DFT results

| crystal | case | theory | remark | integrated spin magnetization in the atom's Voronoi volume [electrons] | s contribution to the site's PAW-sphere spin magnetisation [electrons] | PAW-sphere p spin population of the atom [electrons] | d contribution to the site's PAW-sphere spin magnetisation [electrons] |
|---|---|---|---|---|---|---|---|
| c-silicon | point defect Au_{Si}, charge 0, spin 1/2, about C1 symmetry, nucleus: Si with 3 Si at 2.33 to 2.38 Å and 1 Au at 2.44 Å, 3.97 Å from the atom with the most spin | DFT-HSE06 | not the lowest state that a search found; the ground state is unsure | 0.175 | 0.009 | 0.066 | 0.002 |